Compound  Space group  Method  Remark  Energy of formation [eV per atom]  measured
InGa4AlN6  No. 25  PET-MAD-S 1.6 (machine-learned potential)  -  -0.71  -
orthorhombic Cu2GeSe3  Imm2  GGA-PBEsol  -  -0.23  formation enthalpy = -173.9 kJ/mol (298 K, EMF)
CuInOTe  No. 129  r²SCAN  -  -0.70  -
Mg2Zn3S4Se  No. 119  PET-OMat-S (machine-learned potential)  -  -1.01  -
Ti6CdSn  No. 25  HSE  doubtful: it includes the strain energy of another functional's geometry  -0.13  -
Fe3Ni5  R-3m  PET-OMat-S (machine-learned potential)  -  -0.02  -
Ag2CuIn2  No. 107  AM05  -  0.05  -
Sr4Ti4O11  No. 38  MACE-MPA-0 (machine-learned potential)  -  -3.18  -
Ga6P2AsSb3  No. 156  DFT-LDA  -  -0.19  -
SnMo2Se8  No. 164  OFR2  doubtful: it includes the strain energy of another functional's geometry  0.00  -
MnFe5Al4  No. 123  MACE-MPA-0 (machine-learned potential)  -  -0.25  -
PbTi4O9  No. 5  r²SCAN  -  -3.00  -
Cs2AgAuCl5F  No. 42  BEEF-vdW  doubtful: it includes the strain energy of another functional's geometry  -1.34  -
Ir4Pt6Ni2CuAu3  P1  HSE  doubtful: it includes the strain energy of another functional's geometry  0.10  -
In3Ga2P2As3  No. 160  HSE  doubtful: it includes the strain energy of another functional's geometry  -0.36  -
Zr2Sn  No. 140  OFR2  -  -0.49  -